Calculated properties

formula & symmetry & case & theory & remark & result \\
\hline
BiRhO3 & Pnma & electrons & r²SCAN + spin-orbit coupling & The undoped crystal's own electrons and holes change the coefficient by 10 μV/K or more up to 10¹⁹ per cm³ at 600 K and up to 10²⁰ at 900 K, and the second set's often at heavier doping and lower temperature too. Those values hang on the gap, and on giving electrons and holes the same relaxation time. r2SCAN usually makes a gap too narrow. HSE06 gives these bands a gap of 1.65 eV & Seebeck coefficient at 600 K and a carrier concentration of 1e+18 cm⁻³ -208 uV/K; Seebeck coefficient at 600 K and a carrier concentration of 1e+19 cm⁻³ -500 uV/K; Seebeck coefficient at 600 K and a carrier concentration of 1e+20 cm⁻³ -335 uV/K; Seebeck coefficient at 600 K and a carrier concentration of 1e+21 cm⁻³ -158 uV/K \\
SrBiF5 & C2/c & electrons & HSE06 + spin-orbit coupling & - & Seebeck coefficient at 600 K and a carrier concentration of 1e+18 cm⁻³ -759 uV/K; Seebeck coefficient at 600 K and a carrier concentration of 1e+19 cm⁻³ -561 uV/K; Seebeck coefficient at 600 K and a carrier concentration of 1e+20 cm⁻³ -362 uV/K; Seebeck coefficient at 600 K and a carrier concentration of 1e+21 cm⁻³ -166 uV/K \\
CaBiO$_{3}$ & R3, #146 & p-type conduction & r²SCAN + spin-orbit coupling & - & Seebeck coefficient at 600 K and a carrier concentration of 1e+18 cm⁻³ 757 uV/K; Seebeck coefficient at 600 K and a carrier concentration of 1e+19 cm⁻³ 559 uV/K; Seebeck coefficient at 600 K and a carrier concentration of 1e+20 cm⁻³ 361 uV/K; Seebeck coefficient at 600 K and a carrier concentration of 1e+21 cm⁻³ 164 uV/K \\
CaBi$_{3}$O$_{6}$ & R$\bar{3}$, #148 & conduction-band electrons & r²SCAN + spin-orbit coupling & The undoped crystal's own electrons and holes change the coefficient by 10 μV/K or more up to 10²¹ per cm³ at 300 K, up to 10²¹ at 600 K and up to 10²¹ at 900 K, and the second set's often at heavier doping and lower temperature too. Those values, of which some even have their sign reversed, hang on the overlap, and on giving electrons and holes the same relaxation time. r2SCAN can close a real gap. HSE06 gives these bands no gap & Seebeck coefficient at 600 K and a carrier concentration of 1e+18 cm⁻³ 16 uV/K; Seebeck coefficient at 600 K and a carrier concentration of 1e+19 cm⁻³ 16 uV/K; Seebeck coefficient at 600 K and a carrier concentration of 1e+20 cm⁻³ 17 uV/K; Seebeck coefficient at 600 K and a carrier concentration of 1e+21 cm⁻³ 28 uV/K \\
Zn2Ta2O7 & C2/c & electrons & r²SCAN + spin-orbit coupling & - & Seebeck coefficient at 600 K and a carrier concentration of 1e+18 cm⁻³ -679 uV/K; Seebeck coefficient at 600 K and a carrier concentration of 1e+19 cm⁻³ -481 uV/K; Seebeck coefficient at 600 K and a carrier concentration of 1e+20 cm⁻³ -285 uV/K; Seebeck coefficient at 600 K and a carrier concentration of 1e+21 cm⁻³ -106 uV/K \\
LaScGe$_{2}$O$_{7}$ & C2, #5 & conduction-band electrons & r²SCAN + spin-orbit coupling & - & Seebeck coefficient at 600 K and a carrier concentration of 1e+18 cm⁻³ -497 uV/K; Seebeck coefficient at 600 K and a carrier concentration of 1e+19 cm⁻³ -302 uV/K; Seebeck coefficient at 600 K and a carrier concentration of 1e+20 cm⁻³ -127 uV/K \\
molybdenum dioxydifluoride (MoO$_{2}$F$_{2}$) & Pmc2$_{1}$, #26 & conduction-band electrons & HSE06 + spin-orbit coupling & - & Seebeck coefficient at 600 K and a carrier concentration of 1e+18 cm⁻³ -671 uV/K; Seebeck coefficient at 600 K and a carrier concentration of 1e+19 cm⁻³ -472 uV/K; Seebeck coefficient at 600 K and a carrier concentration of 1e+20 cm⁻³ -274 uV/K; Seebeck coefficient at 600 K and a carrier concentration of 1e+21 cm⁻³ -82 uV/K \\
alpha-divanadium pentoxide & Pmmn, #59 & p-type conduction & HSE06 + spin-orbit coupling & - & Seebeck coefficient at 600 K and a carrier concentration of 1e+18 cm⁻³ 785 uV/K; Seebeck coefficient at 600 K and a carrier concentration of 1e+19 cm⁻³ 586 uV/K; Seebeck coefficient at 600 K and a carrier concentration of 1e+20 cm⁻³ 389 uV/K; Seebeck coefficient at 600 K and a carrier concentration of 1e+21 cm⁻³ 200 uV/K \\